First-principles data

Q: What does PET-MAD-S 1.6 (machine-learned potential) give for fergusonite yttrium orthoniobate(110) surface (space group C2/c) (t_film = 9.5 Å)?
A: The surface energy per unit area is 1.28 J/m2.

Task: estimate the RPBE result for the (110) surface of α-CsCl (space group Pm-3m) (8.4 Å film) (remark: doubtful: it includes the strain energy of another functional's geometry).
Answer: surface energy per unit area 0.08 J/m2

Task: estimate the DFT (PBEsol) result for the (11-20) surface of MnSiSb2 (space group P3m1) (6.0 Å film).
Answer: surface energy per unit area 0.41 J/m2

Q: What does DFT-LDA give for YTeF(100) surface (space group P4/nmm) (t_film = 12.2 Å) (remark: doubtful: it includes the strain energy of another functional's geometry)?
A: The surface energy per unit area is 0.99 J/m2.

Task: estimate the DFT (PBEsol) result for intermetallic RuCo₃Ni₂(110) surface (space group Pmmm) (t_film = 8.1 Å).
Answer: surface energy per unit area 2.45 J/m2

Q: What does DFT (PBE) give for intermetallic KHg₂(110) surface (space group Imma) (t_film = 4.5 Å)?
A: The surface energy per unit area is 0.22 J/m2.

Q: What does DFT (PBE) give for B2 nickel monoaluminide(110) surface (t_film = 12.0 Å) (remark: doubtful: it includes the strain energy of another functional's geometry)?
A: The surface energy per unit area is 1.48 J/m2.

Task: estimate the DFT (PBE) result for hexagonal InGaO₃(101̄0) surface (space group P6₃/mmc) (t_film = 11.4 Å) (remark: doubtful: it includes the strain energy of another functional's geometry).
Answer: surface energy per unit area 0.93 J/m2

Q: What does MACE-MPA-0 (machine-learned potential) give for intermetallic Sr₂Pb₃(100) surface (space group P4/mbm) (t_film = 16.9 Å)?
A: The surface energy per unit area is 0.48 J/m2.

Q: What does DFT (PBEsol) give for the (0001) surface of zirconium nitride Zr₃N₂ (space group R3̄c) (t_film = 7.8 Å)?
A: The surface energy per unit area is 2.63 J/m2.

Task: estimate the PBE+D3 result for the (100) surface of Te5Se (space group P2) (17.4 Å film).
Answer: surface energy per unit area 0.60 J/m2

Task: estimate the SevenNet-0 (machine-learned potential) result for the (001) surface of bismuth disulfide (BiS₂) (space group C2/m) (t_film = 22.0 Å).
Answer: surface energy per unit area 0.08 J/m2